Calculations on a tin-for-gallium substitution (Sn(Ga)) (site 2 of 2) in ordered Ga0.75Al0.25P0.5Sb0.5 (Cmm2, orthorhombic) (1 out of 12) with HSE06 yield a computed widest gap near the Fermi level of 0.734 eV and a computed gap between filled and empty levels of 0.000 eV.